DFT results

compound & case & method & remark & average ECN of In & average In bond length [angstrom] & mean QTAIM charge of In [e] & nearest-neighbor In–In distance [angstrom] & min. V_O–In spacing [angstrom] & mean per-bond change in bond vector at large distances from the dopants [angstrom] \\
\hline
unsupported ultrathin film of rutile-phase TiO2 (P42/mnm) consisting of 6 cation planes parallel to (110) & bare 2×1 supercell of 38 Å² with 2 In substituting for Ti and 1 O vacancy, dopants in cation layer 2 from the surface & r²SCAN+rVV10 & not checked against measurements & 5.5 & 2.100 & 2.00 & 3.60 & 3.34 & 0.03 \\
a free-standing (100) film of 6 cation layers cut from polar orthorhombic (Pca21) HfO2 & polar axis c, 1×2 cell, bare, doped with 2 In for Hf and 1 O vacancy per 51 Å² cell, dopants in the second cation layer & r²SCAN+rVV10 & not checked against measurements & 5.55 & 2.148 & 1.96 & 3.64 & 2.09 & 0.02 \\